| formula | symmetry | system | functional | remark | result |
|---|---|---|---|---|---|
| 3C-SiC | F-43m, #216 | B_Si center, charge state -1, free-carrier scattering neglected, defect concentration 1 × 10²⁰ cm⁻³ | PBEsol (partly with r2SCAN force constants) + T-matrix and Boltzmann transport | the same calculation in r2SCAN missed its lab check on dopants that give free carriers | avg. phonon-defect scattering rate (ΔM only, f = 2 THz) 0.028 ns⁻¹; avg. phonon-defect scattering rate (ΔM only, f = 3 THz) 0.14 ns⁻¹; avg. phonon-defect scattering rate (ΔM only, f = 4 THz) 0.47 ns⁻¹; avg. phonon-defect scattering rate (ΔM only, f = 6 THz) 2.5 ns⁻¹; avg. phonon-defect scattering rate (ΔM only, f = 8 THz) 11 ns⁻¹; avg. phonon-defect scattering rate (ΔM only, f = 12 THz) 70 ns⁻¹ |
| wurtzite GaN | P6_3mc, #186 | Hf_Ga center, charge state +1, free-carrier scattering neglected, defect concentration 1 × 10²⁰ cm⁻³ | PBEsol (partly with r2SCAN force constants) + T-matrix and Boltzmann transport | the same calculation in r2SCAN missed its lab check on dopants that give free carriers; from a small supercell, whose images affect the defect strongly | avg. phonon-defect scattering rate (ΔM only, f = 1 THz) 0.14 ns⁻¹; avg. phonon-defect scattering rate (ΔM only, f = 1.5 THz) 0.85 ns⁻¹; avg. phonon-defect scattering rate (ΔM only, f = 2 THz) 3.8 ns⁻¹; avg. phonon-defect scattering rate (ΔM only, f = 3 THz) 75 ns⁻¹; avg. phonon-defect scattering rate (ΔM only, f = 4 THz) 66 ns⁻¹; avg. phonon-defect scattering rate (ΔM only, f = 6 THz) 30 ns⁻¹ |
| zinc-blende GaAs | F-43m, #216 | C_Ga center, charge state -1, free-carrier scattering neglected, defect concentration 1 × 10²⁰ cm⁻³ | r2SCAN + T-matrix and Boltzmann transport | this method missed its lab check on dopants that give free carriers | avg. phonon-defect scattering rate (ΔM only, f = 0.5 THz) 0.0073 ns⁻¹; avg. phonon-defect scattering rate (ΔM only, f = 1 THz) 0.13 ns⁻¹; avg. phonon-defect scattering rate (ΔM only, f = 1.5 THz) 0.79 ns⁻¹; avg. phonon-defect scattering rate (ΔM only, f = 2 THz) 4.4 ns⁻¹; avg. phonon-defect scattering rate (ΔM only, f = 3 THz) 35 ns⁻¹; avg. phonon-defect scattering rate (ΔM only, f = 4 THz) 10 ns⁻¹ |
| MgO | Fm-3m | Al on Mg's site, charge +1, no free-carrier scattering, 1e20 defects/cm³ | r2SCAN + T-matrix and Boltzmann transport | this method missed its lab check on dopants that give free carriers | avg. phonon-defect scattering rate (ΔM only, f = 2 THz) 0.0011 ns⁻¹; avg. phonon-defect scattering rate (ΔM only, f = 3 THz) 0.0062 ns⁻¹; avg. phonon-defect scattering rate (ΔM only, f = 4 THz) 0.022 ns⁻¹; avg. phonon-defect scattering rate (ΔM only, f = 6 THz) 0.18 ns⁻¹; avg. phonon-defect scattering rate (ΔM only, f = 8 THz) 2.1 ns⁻¹; avg. phonon-defect scattering rate (ΔM only, f = 12 THz) 1.2 ns⁻¹ |
| β-Ga2O3 | - | Ta_Ga center, 1×10²⁰ defects per cm³ on octahedral gallium sites, each of charge +2, ignoring scattering by free electrons and holes | HSE06 (partly with r2SCAN force constants) + T-matrix and Boltzmann transport | the same calculation in r2SCAN missed its lab check on dopants that give free carriers | avg. phonon-defect scattering rate (ΔM only, f = 1.5 THz) 1.6 ns⁻¹; avg. phonon-defect scattering rate (ΔM only, f = 2 THz) 9.2 ns⁻¹; avg. phonon-defect scattering rate (ΔM only, f = 3 THz) 86 ns⁻¹; avg. phonon-defect scattering rate (ΔM only, f = 4 THz) 55 ns⁻¹; avg. phonon-defect scattering rate (ΔM only, f = 6 THz) 27 ns⁻¹ |
| alpha-Al2O3 | - | Be_Al center, 1×10²⁰ cm⁻³ defects in the +3 charge state, Be displaced from the lattice site on relaxation, without phonon–carrier scattering | HSE06 (partly with r2SCAN force constants) + T-matrix and Boltzmann transport | the same calculation in r2SCAN missed its lab check on dopants that give free carriers | avg. phonon-defect scattering rate (ΔM only, f = 2 THz) 0.031 ns⁻¹; avg. phonon-defect scattering rate (ΔM only, f = 3 THz) 0.16 ns⁻¹; avg. phonon-defect scattering rate (ΔM only, f = 4 THz) 0.51 ns⁻¹; avg. phonon-defect scattering rate (ΔM only, f = 6 THz) 2.9 ns⁻¹; avg. phonon-defect scattering rate (ΔM only, f = 8 THz) 13 ns⁻¹; avg. phonon-defect scattering rate (ΔM only, f = 12 THz) 21 ns⁻¹ |
| β-Si3N4 | - | Er_Si center, charge state -1, free-carrier scattering neglected, defect concentration 1 × 10²⁰ cm⁻³ | r2SCAN + T-matrix and Boltzmann transport | this method missed its lab check on dopants that give free carriers; this method makes the pure crystal's conductivity far too high | avg. phonon-defect scattering rate (ΔM only, f = 2 THz) 4.9 ns⁻¹; avg. phonon-defect scattering rate (ΔM only, f = 3 THz) 61 ns⁻¹; avg. phonon-defect scattering rate (ΔM only, f = 4 THz) 280 ns⁻¹; avg. phonon-defect scattering rate (ΔM only, f = 6 THz) 160 ns⁻¹; avg. phonon-defect scattering rate (ΔM only, f = 8 THz) 85 ns⁻¹; avg. phonon-defect scattering rate (ΔM only, f = 12 THz) 70 ns⁻¹ |
| rhombohedral ZnInGaO4 | R3m, #160 | Nb_Ga center, ordered structure, +2 charge state, defect concentration 1×10²⁰ cm⁻³, electron-phonon scattering neglected | PBEsol (partly with r2SCAN force constants) + T-matrix and Boltzmann transport | the same calculation in r2SCAN missed its lab check on dopants that give free carriers; the real, disordered material conducts heat much less well | avg. phonon-defect scattering rate (ΔM only, f = 0.5 THz) 0.00069 ns⁻¹; avg. phonon-defect scattering rate (ΔM only, f = 1 THz) 0.011 ns⁻¹; avg. phonon-defect scattering rate (ΔM only, f = 1.5 THz) 0.062 ns⁻¹; avg. phonon-defect scattering rate (ΔM only, f = 2 THz) 0.20 ns⁻¹; avg. phonon-defect scattering rate (ΔM only, f = 3 THz) 0.53 ns⁻¹; avg. phonon-defect scattering rate (ΔM only, f = 4 THz) 5.5 ns⁻¹ |
| zinc-blende AlAs | F-43m, #216 | Ru_Al center, charge state +1, free-carrier scattering neglected, defect concentration 1 × 10²⁰ cm⁻³ | HSE06 (partly with r2SCAN force constants) + T-matrix and Boltzmann transport | the same calculation in r2SCAN missed its lab check on dopants that give free carriers | avg. phonon-defect scattering rate (ΔM only, f = 0.5 THz) 0.016 ns⁻¹; avg. phonon-defect scattering rate (ΔM only, f = 1 THz) 0.34 ns⁻¹; avg. phonon-defect scattering rate (ΔM only, f = 1.5 THz) 2.9 ns⁻¹; avg. phonon-defect scattering rate (ΔM only, f = 2 THz) 26 ns⁻¹; avg. phonon-defect scattering rate (ΔM only, f = 3 THz) 39 ns⁻¹; avg. phonon-defect scattering rate (ΔM only, f = 4 THz) 25 ns⁻¹ |
| zinc-blende GaSb | F-43m | Te on Sb's site, charge +1, no free-carrier scattering, 1e20 defects/cm³ | HSE06 (partly with r2SCAN force constants) + T-matrix and Boltzmann transport | the same calculation in r2SCAN missed its lab check on dopants that give free carriers | avg. phonon-defect scattering rate (ΔM only, f = 0.5 THz) 0.00012 ns⁻¹; avg. phonon-defect scattering rate (ΔM only, f = 1 THz) 0.0026 ns⁻¹; avg. phonon-defect scattering rate (ΔM only, f = 1.5 THz) 0.039 ns⁻¹; avg. phonon-defect scattering rate (ΔM only, f = 2 THz) 0.13 ns⁻¹; avg. phonon-defect scattering rate (ΔM only, f = 3 THz) 0.034 ns⁻¹ |
| cubic BN | F-43m, #216 | Mg_B center, charge state -1, free-carrier scattering neglected, defect concentration 1 × 10²⁰ cm⁻³ | r2SCAN + T-matrix and Boltzmann transport | this method missed its lab check on dopants that give free carriers | avg. phonon-defect scattering rate (ΔM only, f = 3 THz) 0.027 ns⁻¹; avg. phonon-defect scattering rate (ΔM only, f = 4 THz) 0.092 ns⁻¹; avg. phonon-defect scattering rate (ΔM only, f = 6 THz) 0.56 ns⁻¹; avg. phonon-defect scattering rate (ΔM only, f = 8 THz) 2.4 ns⁻¹; avg. phonon-defect scattering rate (ΔM only, f = 12 THz) 32 ns⁻¹; avg. phonon-defect scattering rate (ΔM only, f = 16 THz) 71 ns⁻¹ |
| diamond-cubic Ge | Fd-3m | In on Ge's site, charge -1, no free-carrier scattering, 1e20 defects/cm³ | r2SCAN + T-matrix and Boltzmann transport | this method missed its lab check on dopants that give free carriers | avg. phonon-defect scattering rate (ΔM only, f = 0.5 THz) 0.0038 ns⁻¹; avg. phonon-defect scattering rate (ΔM only, f = 1 THz) 0.075 ns⁻¹; avg. phonon-defect scattering rate (ΔM only, f = 1.5 THz) 0.64 ns⁻¹; avg. phonon-defect scattering rate (ΔM only, f = 2 THz) 6.6 ns⁻¹; avg. phonon-defect scattering rate (ΔM only, f = 3 THz) 7.1 ns⁻¹; avg. phonon-defect scattering rate (ΔM only, f = 4 THz) 2.5 ns⁻¹ |